Computed values

Compound & Theory & Remark & Segregation energy from the energetically most favorable site in bulk ruthenium (negative if exothermic) [eV] \\
\hline
In migration along the hcp Ru (11-21)[1-100] symmetric tilt GB & r2SCAN & this method missed its lab check & -0.54 \\